1. Ge2As2Te5 in #164, aluminum atom occupying a germanium lattice site, sublattice concentration 1/8: LDA computed max. energy gap near EF 0.306 eV, computed energy separation between the highest filled and lowest empty states 0.000 eV
2. K2WO4 in #12, neutral vacancy on the potassium sublattice (site 2 of 2), 28-atom supercell: HSEsol computed max. energy gap near EF 5.723 eV, computed energy separation between the highest filled and lowest empty states 0.046 eV, total magnetic moment per cell 1 μB, largest on-site spin moment 0.267 μB
3. WMoTe2SSe in #1: r²SCAN+rVV10 computed max. energy gap near EF 0.782 eV, computed energy separation between the highest filled and lowest empty states 0.782 eV
4. SnGe3TeSe3 in Pm, neutral Ge-on-Te antisite, 32-atom cell: GGA-PBEsol computed max. energy gap near EF 0.284 eV, computed energy separation between the highest filled and lowest empty states 0.054 eV
5. GaAl3P2As2 in #1: HSE06@PBE computed max. energy gap near EF 2.103 eV, computed energy separation between the highest filled and lowest empty states 2.103 eV
6. In3AlO6 in #146, neutral vacancy on the indium sublattice (site 1 of 3), 40-atom supercell: GGA-PBEsol computed max. energy gap near EF 1.170 eV, computed energy separation between the highest filled and lowest empty states 0.097 eV
7. Mg2ZrO4 in #122: r²SCAN+rVV10 computed max. energy gap near EF 4.270 eV, computed energy separation between the highest filled and lowest empty states 4.270 eV
8. MgCdSn2O6 in #146: HSE06@PBE computed max. energy gap near EF 3.334 eV, computed energy separation between the highest filled and lowest empty states 3.334 eV